Calculated properties

- Cu8YSr3O16(102) (P-4): r2SCAN surface formation energy 1.28 J m⁻²
- V3ScMn2Mg8LiO15 (Cm): HSE06 formation energy per atom -2.65 eV/atom
- La2Tc3O9 (I23): HSE06 calculated min. direct gap 2.46 eV, ρ_calc 6.40 g/cm3, energy above the convex hull of competing phases 30 meV atom⁻¹
- NbWFe4 (P63mc): PBEsol ρ_calc 11.45 g/cm3, energy above the convex hull of competing phases 12 meV atom⁻¹, electronic density of states at the Fermi level N(EF) 1.12 per eV per atom
- SnCaP2 (I-42d): r2SCAN+rVV10 calculated band gap 1.51 eV
- Co2FeB(010) (Pnma): r2SCAN surface formation energy 2.80 J m⁻²
- MnPoO3 (Pnma), start: HSE06: spin-polarised G₀W₀@HSE06 height of the lowest empty d state above the conduction band bottom from one-shot GW on top of HSE06 2.80 eV
- Zn3As2 (P63mc), nonmagnetic calculation: r2SCAN+rVV10 formation energy per atom -0.16 eV/atom; vs experiment: Zn3As2 (phase not stated): formation enthalpy -0.27754 eV/atom (single crystal, 298.15 K)